With DFT-HSE06, we obtain for near-interface Al_Si in SiO2/4H-SiC (polar faces) (4H-SiC (0001) (Si face) against SiO2, interface 1, 0.6 Å deep on the 4H-SiC side, C_3O_1 site) (remark: one site in one model; this method missed its lab check) a vertical 0-to--1 level measured from the valence band maximum of 4H-SiC of 0.71 eV, an energy gained by relaxing the defect in charge state -1 from the geometry of charge state 0 of 0.43 eV and a ΔQ between the relaxed geometries of charge states 0 and -1 of 1.0 amu^½ Å.